Calculated properties

Calculations on HfWS4 [Cmmm] (at a pressure of 1 GPa) with GGA-PBEsol yield a calculated bandgap of 0.00 eV.

Calculations on cubic ScB12 (ε_biax = -1.5% in the (110) plane) with GGA-PBEsol yield a density of states within about 0.4 eV of the Fermi energy of 0.078 states/eV per atom, a strain-induced change in total energy of 7.081 meV per atom and a mean in-plane normal stress in the tension-positive convention of -8.888 GPa.

With GGA-PBE, we obtain for AgLiTaNbO6 [R3] (+2% uniaxial strain along [0001], other dimensions held) a strain-induced change in total energy of 2.401 meV per atom and a σ (uniaxial, tension positive) of 3.601 GPa.

With GGA-PBE, we obtain for In3GaTe2Se2 [F222] (+1.5% biaxial strain in the (010) plane, other dimensions held) a ⟨dNN⟩ of 2.926 Å, a minimum first-shell distance around In of 2.658 Å and a largest In–ligand distance in the first coordination shell of 3.602 Å.

Calculations on TaNbC [P3m1] (P3m1 ordered phase, 40% dissimilar pairs) with GGA-PBE yield a volume per atom of 14.0 A^3/atom.

Calculations on body-centered cubic Sr with DFT-LDA yield a density of states within about 0.2 eV of the Fermi energy of 0.995 states/eV per atom and a product of resistivity and electron mean free path, averaged over directions of 28.11 10⁻¹⁶ Ω m².

Calculations on Bi4O4Cl3Br [Amm2] (ε_biax = -1.5% in the (001) plane) with PBE+D3(BJ) yield a unit-cell parameter a of 3.855 Å, a unit-cell edge length b of 7.709 Å, a c-axis lattice parameter of 15.43 Å, a density of 7.867 g/cm3, a ⟨dNN⟩ of 2.565 Å and a minimum first-shell distance around Cl of 3.026 Å.

With GGA-PBE, we obtain for PbZrO2Se [P4mm] (+2% biaxial strain in the (100) plane, other dimensions held) a calculated smallest direct gap of 2.218 eV.

With GGA-PBE, we obtain for TiGeSi2N4O2 [P1] a unit-cell parameter a of 5.096 Å, a unit-cell edge length b of 5.510 Å, a c-axis lattice parameter of 5.529 Å, a density of 3.186 g/cm3 and a ⟨dNN⟩ of 1.712 Å.

With GGA-PBEsol, we obtain for In5AlSb6 [P3m1] a density of 5.468 g/cm3, a ⟨dNN⟩ of 2.780 Å, a unit-cell parameter a of 4.569 Å, a c-axis lattice parameter of 22.37 Å and an avg. NN distance at the In site (4 neighbors) of 2.812 Å.

Calculations on YInO3 [R32] with SevenNet-0 (machine-learned potential) yield a C44 of 56.11 GPa, a polycrystalline Poisson's ratio ν (Hill average) of 0.330, an isotropic aggregate VP of 6.062 km s⁻¹, a transverse acoustic velocity vT in polycrystalline form of 3.055 km s⁻¹ and a Debye characteristic temperature from elastic data of 421.3 K.

Calculations on LaScTa2O8 [P2] with TPSS (remark: doubtful: it includes the strain energy of another functional's geometry) yield an enthalpy of formation of -3.19 eV atom⁻¹.

Calculations on ZrZnP [P-62m] (uniaxially strained by +2.4% along [0001]) with PBE+rVV10L yield a density of states within about 0.2 eV of the Fermi energy of 0.552 states/eV per atom, a strain-induced change in total energy of 3.158 meV per atom and a σ (uniaxial, tension positive) of 2.562 GPa.

With PET-OMAD-S (machine-learned potential), we obtain for InGa6Sb7 [R3m] a volume per atom of 29.4 A^3/atom.

With PBE0@PBE, we obtain for ZrHfSe4 [P-4m2] a calculated bandgap of 1.82 eV.

Calculations on CdHgSe2 [P3m1] (ε_biax = +0.5% in the (0001) plane) with GGA-PBEsol yield a calculated bandgap of 0.00 eV.